At the r²SCAN+U+rVV10 level, V₂MoO₇ (P1̄) shows a density of 4.92 g/cm³ and an energy above competing phases of 23 meV/atom.
According to r2SCAN, Ba₄CuO₄ (P4/nmm) has a density of 6.03 g/cm³, an energy above competing phases of 138 meV/atom, a cohesive energy of 4.92 eV/atom and a states at Fermi level of 0.08 per eV per atom.
According to r2SCAN, Sr2VO4F (C2/m) has a density of 4.22 g/cm³, an energy above competing phases of 72 meV/atom and a cohesive energy of 5.85 eV/atom.
At the r2SCAN level, LaAgMgSe₃ (Pc) shows a density of 5.54 g/cm³, an energy above competing phases of 38 meV/atom, a cohesive energy of 4.16 eV/atom and a states at Fermi level of 0.04 per eV per atom.
According to r2SCAN, VCr₂Cu (P4mm) has a density of 7.09 g/cm³, an energy above competing phases of 63 meV/atom, a cohesive energy of 3.82 eV/atom and a states at Fermi level of 0.49 per eV per atom.
According to r²SCAN+U+rVV10, FePdSbO₅ (P1̄) has a density of 6.31 g/cm³ and an energy above competing phases of 115 meV/atom.
According to r2SCAN, Y₂Ge (Pnnm) has a density of 5.11 g/cm³, an energy above competing phases of 81 meV/atom, a cohesive energy of 4.78 eV/atom and a states at Fermi level of 0.52 per eV per atom.
According to r²SCAN+rVV10, TiAlAs2 (Pnma) has a density of 4.87 g/cm³, an energy above competing phases of 328 meV/atom, a cohesive energy of 4.21 eV/atom and a states at Fermi level of 0.31 per eV per atom.